Computed values

Compound & Symmetry & System & Theory & Nearest-neighbour distance d_NN of F (neighbour: Ta), charge 0 [Å] & off-center displacement of F (charge state 0) [Å] \\
\hline
B-O5Ta2 & C2/c & F-on-O substitution (F_O), 8f position, CN = 2 (Ta), average neighbour distance 1.92 Å & DFT-r2SCAN & 2.05 & 0.09 \\